DFT results

Crystal & Symmetry & Method & Energy above the convex hull of competing phases [meV/atom] \\
\hline
BaO₆Ra₂U & P1, No. 1 & DFT-r2SCAN & 40 \\
BiErLi₂Te₄ & R-3m, No. 166 & optB86b-vdW & 3 \\